Calculations on Rh on Hf's site in monoclinic HfO2 (P21/c) (charge +2, spin 3/2, about C1 symmetry, nucleus: Rh with 6 O at 1.85 to 2.13 Å, part of the defect and with the most spin) with HSE06 (remark: transition-metal guests' couplings missed their lab check; a lower, rearranged state exists; the orbital term is left out, and may be large) yield a principal ¹⁰³Rh hyperfine value (smallest in size) of 12.6 MHz, a principal ¹⁰³Rh hyperfine value (middle in size) of 32.3 MHz, a principal ¹⁰³Rh hyperfine value (largest in size) of 34.6 MHz and a core-polarization part of the isotropic ¹⁰³Rh hyperfine coupling of 8.37 MHz.